First-principles data

Nb4N5 (space group I4/m), (001) surface
functional: RPBE
hydrogen adsorption energy calculated with the RPBE functional: 0.02 eV

Ba7W16AsO48 (space group P1)
functional: r2SCAN+U
G: 30 GPa
Young's modulus: 79 GPa

Mg2CrGa3 (space group Cmcm)
functional: r²SCAN
density: 4.98 g/cm³
E_hull (compound itself excluded from the hull): -28 meV/atom
cohesion energy: 2.76 eV atom⁻¹
Fermi-level density of states: 0.26 per eV per atom

Zr₂Pr₂O₇ (space group Fd3̄m, cubic)
functional: HSE
remark: 4f levels left out
theoretical smallest direct band-gap energy Eg,dir: 5.32 eV
theoretical band gap including spin-orbit coupling: 5.26 eV

Zn₃RuEr₂ (space group R3̄m, rhombohedral)
functional: RPBE
carbon adsorption energy calculated with the RPBE functional: 2.39 eV

LaMgIn5 (space group P4/mmm)
functional: r²SCAN
density: 6.49 g/cm³
E_hull (compound itself excluded from the hull): 33 meV/atom
cohesion energy: 2.87 eV atom⁻¹
Fermi-level density of states: 0.36 per eV per atom

Ti₂Ge (0001) (space group P6₃/mmc, hexagonal)
functional: r²SCAN
E_surf: 1.80 J/m^2

CuVO3 (space group C2/c)
functional: r²SCAN
volume: 13.1 Å³ per atom

Sr2ZnS3 (space group Pnma), zinc-site potassium
functional: r2SCAN, against HSE06's band edges
acceptor level above the VBM: 0.80 eV

Zn₁₅Ba₂Li₂ (space group R3̄m, rhombohedral)
functional: r2SCAN+rVV10
density: 6.40 g/cm³
E_hull (compound itself excluded from the hull): 58 meV/atom
cohesion energy: 1.91 eV atom⁻¹
Fermi-level density of states: 0.36 per eV per atom

hexagonal ZrP (space group P6₃/mmc, hexagonal)
functional: r²SCAN
magnetic moment per atom: 0.00 Bohr magnetons per atom

Ga₇InSi₈O₂₈ (space group P1, triclinic)
functional: r²SCAN
density: 4.34 g/cm³
E_hull (compound itself excluded from the hull): 39 meV/atom
cohesion energy: 5.71 eV atom⁻¹